PET-OMat-S (machine-learned potential) predicts that CCo3Pu in Pm-3m has a bulk modulus B of 195 GPa.
HSE06 gives CsBaBi in P4/nmm (at 3 GPa) a bulk modulus B of 22 GPa.
PBEsol gives B8 BaO a bulk modulus B of 77 GPa. In experiments on BaO (rock salt, Fm-3m), the bulk modulus is 75.4 GPa (298 K, adiabatic, Hill average of single-crystal constants, ultrasonic pulse).
PBEsol predicts that LaSeH in P-6m2 has a bulk modulus B of 79 GPa.
PET-MAD-S 1.6 (machine-learned potential) predicts that Pb3SSe2 in P-3m1 has a bulk modulus B of 50 GPa.
PET-OMAD-S (machine-learned potential) gives AsGeZr3 in Cmcm a bulk modulus B of 115 GPa.
EAM (force field) gives MgFe2Pd9 in I4/mmm (I4/mmm order with 67% unlike pairs) a bulk modulus B of 178 GPa.
PET-OMat-S (machine-learned potential) predicts that Al8Cu3IrRu4 in Amm2 has a bulk modulus B of 164 GPa.
PBEsol predicts that Sc2GeS4 in Fd-3m (on the lattice of Sc2GeSe4) has a bulk modulus B of 37 GPa.
PET-OMat-S (machine-learned potential) gives CoCuNb2 in I4/mmm a bulk modulus B of 175 GPa.
PBEsol predicts that CdPu3 in P4mm has a bulk modulus B of 81 GPa.
PBEsol predicts that Sc4IrCu3 in I4/mmm (I4/mmm order with 50% unlike pairs) has a bulk modulus B of 115 GPa.
PET-OMat-S (machine-learned potential) predicts that UAgSb2 in P4/nmm has a bulk modulus B of 70 GPa.
PBEsol gives Mg2In2O5 in P63/mmc a bulk modulus B of 137 GPa.
PBEsol predicts that Li2Nb2SeTe3 in P3m1 (at 4 GPa) has a bulk modulus B of 79 GPa.
rev-vdW-DF2 gives Ba2Br2S in R-3m a bulk modulus B of 18 GPa.
MACE-MPA-0 (machine-learned potential) gives LiMgPbPd in F-43m a bulk modulus B of 56 GPa.
PET-OMat-S (machine-learned potential) predicts that HgPbS2 in P3m1 has a bulk modulus B of 43 GPa.
PBEsol gives AgCu3Ru2 in Amm2 a bulk modulus B of 199 GPa.
PET-OMat-S (machine-learned potential) gives Co4Pt5Zn in P4/mmm a bulk modulus B of 176 GPa.
MACE-MPA-0 (machine-learned potential) predicts that SnSrZn in P-6m2 has a bulk modulus B of 37 GPa.
rev-vdW-DF2 predicts that NbSe2Te2Zr in P-3m1 (on the lattice of ZrTiSe2Te2) has a bulk modulus B of 40 GPa.
PET-OMat-S (machine-learned potential) gives GaIrRuZn in F-43m a bulk modulus B of 203 GPa.
MACE-MPA-0 (machine-learned potential) predicts that Ba2GeO6Ta in P4/mmm (on the lattice of Ba2TaSnO6) has a bulk modulus B of 100 GPa.
PBEsol predicts that Li2CdSiSe2Te2 in Fmm2 has a bulk modulus B of 33 GPa.
r2SCAN predicts that AuIn3Sb2Te2 in P-4m2 has a bulk modulus B of 45 GPa.
PBEsol predicts that B2GaP3 in Imm2 has a bulk modulus B of 133 GPa.
MACE-MPA-0 (machine-learned potential) predicts that ZrAlNi6 in P4/mmm (on the lattice of ZrCoNi6) has a bulk modulus B of 186 GPa.
PET-OMAD-S (machine-learned potential) predicts that Ti5Ta in P-62m has a bulk modulus B of 124 GPa.
r2SCAN+D3(BJ) predicts that In2SSe in P21/m (remark: doubtful) has a bulk modulus B of 28 GPa.
PBEsol gives OSmSn in P4/nmm (on the lattice of LuSnO) a bulk modulus B of 97 GPa.
PBEsol gives Cd2PbO4 in Pbam a bulk modulus B of 131 GPa.